Calculated properties

- gaseous RhI2, name: rhodium diiodide: B2GP-PLYP-D3(BJ)//ωB97X-D3(BJ) (remark: not checked against measurements; probably a little low, as the bonds to iodine come out too short) vertical detachment energy of the anion 3.70 eV
- gaseous Co(OAc)⁻, quartet, rearranged, anion of: (acetato)cobalt: B2GP-PLYP-D3(BJ)//ωB97X-D3(BJ) (remark: the doublet is spin-contaminated, so the true gap may differ much) ΔEel(quartet → doublet) 0.27 eV